- ScPt6Zn (P4/mmm), (001) surface: DFT-r2SCAN surface energy 1.9 J/m2
- YNi7O12 (Im-3), (321) surface: DFT-r2SCAN (remark: perhaps lowered by a distortion) surface energy 1.6 J/m2
- rhombohedral MoO₁₄S₂Sb₂ (R3̄): r2SCAN+rVV10 volume 12 Å³/atom
- Bi23MoAs8Te24 (P1), (100) surface: r2SCAN+rVV10 (remark: may be polar) surface energy 0.4 J/m2
- orthorhombic LaYO3 (Pnma), (112) surface: DFT-r2SCAN surface energy 1.1 J/m2
- CsNa2Ba2H5Cl2 (I4/mmm): DFT-r2SCAN volume 21 Å³/atom
- triclinic HgS₅SiZn₂ (P1), P atom occupying a S lattice site (PS): the study of a defect (r2SCAN+rVV10, along one configuration coordinate) room-temperature width of the acceptor's emission band 0.35 eV, defect's Huang-Rhys factor 14.8
- rhombohedral beryllium mercury hydride (Be₆HgH₁₂) (R3̄): r2SCAN+rVV10 net magnetic moment 0.0 μB/atom